First-principles data

[r²SCAN] lanthanum orthoantimonate (space group No. 14), (100) face: surface energy γ = 0.90 J/m²